DFT results

r2SCAN+rVV10 gives the reaction Si-N + H2S → Si-SH + H-N of one molecule with one Si-N bond in hydrogenated amorphous silicon carbonitride (SiCN:H) with 39% H (modelled as Si36N22C28H54) (at one 1.81 Å bond picked as typical, with the attacked Si bonded to 1 H, 1 N and 2 C, and the leaving N to 3 Si at angles of 109° and 123° to the bond) (remark: this method missed its lab check on reaction energies; the glass is a bond-switching model; includes a lasting rearrangement of the glass) a free energy of reaction (each gas at 1 bar, 25 °C) of 0.88 eV, a free energy of reaction (each gas at 1 bar, 400 °C) of 1.51 eV and a free energy of reaction (each gas at 1 bar, 900 °C) of 2.31 eV. r2SCAN+rVV10 gives the reaction Si-O + HF → Si-F + H-O of one molecule with one Si-O bond in SiO2 in the amorphous state (for one 1.62 Å Si–O bond chosen for its low-energy transition state, attacked Si coordinated by 4 O, leaving O by 2 Si, Si–O–Si angle 128°) (remark: this method missed its lab check on reaction energies; a learned potential made the glass) a free energy of reaction (each gas at 1 bar, 25 °C) of 0.18 eV, a free energy of reaction (each gas at 1 bar, 400 °C) of 0.74 eV and a free energy of reaction (each gas at 1 bar, 900 °C) of 1.45 eV. r2SCAN+rVV10 gives the reaction Si-N + H2 → Si-H + H-N of one molecule with one Si-N bond in Si52N56H16 supercell representing Si-rich amorphous SiN:H with 13 at% H (one bond selected for low ETS, r = 1.85 Å, CN(attacked Si) = 4 N, CN(leaving N) = 3 Si, θ(Si–N–Si) = 110° and 131° relative to the bond) (remark: this method missed its lab check on reaction energies; the glass is a bond-switching model) a free energy of reaction (each gas at 1 bar, 25 °C) of 0.16 eV, a free energy of reaction (each gas at 1 bar, 400 °C) of 0.66 eV and a free energy of reaction (each gas at 1 bar, 900 °C) of 1.33 eV. r2SCAN+rVV10 predicts that the reaction Si-H + H2S → Si-SH + H2 of one molecule with one Si-H bond in amorphous SiN:H containing 20 at.% hydrogen (modeled as Si44N62H26) (one typical site, r(Si–H) = 1.48 Å, CN of attacked Si = 1 H + 3 N, CN of leaving H = 1 Si) (remark: this method missed its lab check on reaction energies; the glass is a bond-switching model) has a free energy of reaction (each gas at 1 bar, with the by-product removed to the gas, 25 °C) of -0.11 eV, a free energy of reaction (each gas at 1 bar, with the by-product removed to the gas, 400 °C) of 0.02 eV and a free energy of reaction (each gas at 1 bar, with the by-product removed to the gas, 900 °C) of 0.15 eV. r2SCAN+rVV10 gives the reaction Si-Si + HF → Si-F + H-Si of one molecule with one Si-Si bond in amorphous SiO_x (x = 1.5) in a supercell of composition Si44O66 (at one 2.34 Å bond picked as typical, with the attacked Si bonded to 2 O and 2 Si, and the leaving Si to 4 Si at angles of 96°, 97° and 104° to the bond) (remark: this method missed its lab check on reaction energies; the glass is a bond-switching model) a free energy of reaction (each gas at 1 bar, 25 °C) of -0.40 eV, a free energy of reaction (each gas at 1 bar, 400 °C) of 0.18 eV and a free energy of reaction (each gas at 1 bar, 900 °C) of 0.92 eV. r2SCAN+rVV10 gives the reaction Si-N + H2 → Si-H + H-N of one molecule with one Si-N bond in Si40O40N18C10H14 model of amorphous SiOCN with 11 at.% hydrogen (at a single typical bond 1.73 Å long, where the attacked Si has 2 Si–O, 1 Si–N and 1 Si–C bonds and the leaving N has 3 N–Si bonds, the reacting one at 116° and 118° to the others) (remark: this method missed its lab check on reaction energies; the glass is a bond-switching model; the attacked bond doesn't fully break) a free energy of reaction (each gas at 1 bar, 25 °C) of 2.32 eV, a free energy of reaction (each gas at 1 bar, 400 °C) of 2.83 eV and a free energy of reaction (each gas at 1 bar, 900 °C) of 3.52 eV. r2SCAN+rVV10 predicts that the reaction As-Se + H2O → As-OH + H-Se of one molecule with one As-Se bond in As2Se3 in the amorphous state (attack on the As of one AsSe3 unit, at a 2.4 Å bond selected for a low-lying TS and product, leaving Se shared by 2 As at an angle of 86°) (remark: this method missed its lab check on reaction energies; a learned potential made the glass; the molecule falls apart with next to no barrier) has a free energy of reaction (each gas at 1 bar, 25 °C) of 0.73 eV, a free energy of reaction (each gas at 1 bar, 400 °C) of 1.32 eV and a free energy of reaction (each gas at 1 bar, 900 °C) of 2.05 eV. r2SCAN+rVV10 predicts that the reaction Si-O + H2O → Si-OH + H-O of one molecule with one Si-O bond in p-OSG (SiCOH) with 2 CH3 per 3 Si (cell composition Si27C18O45H54) (one bond chosen as representative, 1.63 Å long, coordination 3 O + 1 C at the attacked Si and 2 Si at the leaving O, angle at that O 133°) (remark: this method missed its lab check on reaction energies; the glass is a bond-switching model) has a free energy of reaction (each gas at 1 bar, 25 °C) of 0.52 eV, a free energy of reaction (each gas at 1 bar, 400 °C) of 1.14 eV and a free energy of reaction (each gas at 1 bar, 900 °C) of 1.91 eV. r2SCAN+rVV10 gives the reaction Si-O + HF → Si-F + H-O of one molecule with one Si-O bond in amorphous SiOₓ with x = 1.75 (modelled as Si40O70) (at one 1.62 Å bond picked as typical, with the attacked Si bonded to 4 O, and the leaving O to 2 Si at an angle of 135° to the bond) (remark: this method missed its lab check on reaction energies; the glass is a bond-switching model; the attacked bond doesn't fully break) a free energy of reaction (each gas at 1 bar, 25 °C) of 1.18 eV, a free energy of reaction (each gas at 1 bar, 400 °C) of 1.78 eV and a free energy of reaction (each gas at 1 bar, 900 °C) of 2.55 eV. r2SCAN+rVV10 gives the reaction Si-C + NH3 → Si-NH2 + H-C of one molecule with one Si-C bond in Si32C16O48H32 supercell representing OSG (SiCOH) with one CH2 bridge per three oxygen bridges (for one representative 1.87 Å Si–C bond, attacked Si coordinated by 2 O and 2 C, leaving C by 2 H and 2 Si, at 109°, 110° and 111° to the breaking bond) (remark: this method missed its lab check on reaction energies; the glass is a bond-switching model) a free energy of reaction (each gas at 1 bar, 25 °C) of 0.63 eV, a free energy of reaction (each gas at 1 bar, 400 °C) of 1.20 eV and a free energy of reaction (each gas at 1 bar, 900 °C) of 1.92 eV. r2SCAN+rVV10 predicts that the reaction Si-N + HF → Si-F + H-N of one molecule with one Si-N bond in Si3N4 in the amorphous state (one bond selected for low ETS, r = 1.78 Å, CN(attacked Si) = 4 N, CN(leaving N) = 3 Si, θ(Si–N–Si) = 116° and 125° relative to the bond) (remark: this method missed its lab check on reaction energies; a learned potential made the glass; the attacked bond doesn't fully break) has a free energy of reaction (each gas at 1 bar, 25 °C) of 0.13 eV, a free energy of reaction (each gas at 1 bar, 400 °C) of 0.72 eV and a free energy of reaction (each gas at 1 bar, 900 °C) of 1.50 eV. r2SCAN+rVV10 gives the reaction Si-O + HF → Si-F + H-O of one molecule with one Si-O bond in B- and P-doped silica glass with B:P:Si = 3:2:14 (simulated as Si28B6P4O75) (for one 1.6 Å Si–O bond chosen for its low-energy transition state, attacked Si coordinated by 4 O, leaving O by 2 Si, Si–O–Si angle 138°) (remark: this method missed its lab check on reaction energies; the glass is a bond-switching model) a free energy of reaction (each gas at 1 bar, 25 °C) of 0.17 eV, a free energy of reaction (each gas at 1 bar, 400 °C) of 0.74 eV and a free energy of reaction (each gas at 1 bar, 900 °C) of 1.49 eV. r2SCAN+rVV10 gives the reaction Si-O + HF → Si-F + H-O of one molecule with one Si-O bond in amorphous Hf2Si2O5N2 (at one 1.63 Å bond picked as typical, with the attacked Si bonded to 1 O and 3 N, and the leaving O to 2 Si at an angle of 132° to the bond) (remark: this method missed its lab check on reaction energies; a learned potential made the glass; the search is unsure in glasses with a metal; the molecule splits at another bond first; the attacked bond doesn't fully break) a free energy of reaction (each gas at 1 bar, 25 °C) of 0.63 eV, a free energy of reaction (each gas at 1 bar, 400 °C) of 1.23 eV and a free energy of reaction (each gas at 1 bar, 900 °C) of 2.02 eV. r2SCAN+rVV10 predicts that the reaction Si-Si + H2 → Si-H + H-Si of one molecule with one Si-Si bond in a-Si:H with 10 at.% H (H12Si108 model) (reaction at one typical bond 2.36 Å long, with 4 Si around the attacked silicon and 4 Si around the outgoing one, whose remaining bonds lie 88°, 102° and 111° from the reacting bond) (remark: this method missed its lab check on reaction energies; a learned potential made the glass; other bonds change too; some cells of the glass have a lower form) has a free energy of reaction (each gas at 1 bar, 25 °C) of 1.37 eV, a free energy of reaction (each gas at 1 bar, 400 °C) of 1.86 eV and a free energy of reaction (each gas at 1 bar, 900 °C) of 2.49 eV. r2SCAN+rVV10 predicts that the reaction Si-OH + HF → Si-F + H2O of one molecule with one Si-OH bond in amorphous SiO2 with one OH group to six Si (modelled as Si36O75H6) (at one 1.62 Å bond picked for a low transition state, with the attacked Si bonded to 4 O, and the leaving O to 1 H and 1 Si at an angle of 122° to the bond) (remark: this method missed its lab check on reaction energies; the glass is a bond-switching model; counted from a lower form of the glass) has a free energy of reaction (each gas at 1 bar, with the by-product removed to the gas, 25 °C) of -0.28 eV, a free energy of reaction (each gas at 1 bar, with the by-product removed to the gas, 400 °C) of -0.31 eV and a free energy of reaction (each gas at 1 bar, with the by-product removed to the gas, 900 °C) of -0.32 eV. r2SCAN+rVV10 gives the reaction P=O + NH3 → P(NH2)-OH of one molecule with one P=O bond in phosphosilicate glass (PSG) with P:Si = 1:8 (Si32P4O74 model) (at one 1.45 Å bond picked as typical, with the attacked P bonded to 4 O, and the double bond's O to 1 P) (remark: this method missed its lab check on reaction energies; the glass is a bond-switching model; other bonds change too) a free energy of reaction (each gas at 1 bar, 25 °C) of 1.17 eV, a free energy of reaction (each gas at 1 bar, 400 °C) of 1.83 eV and a free energy of reaction (each gas at 1 bar, 900 °C) of 2.67 eV.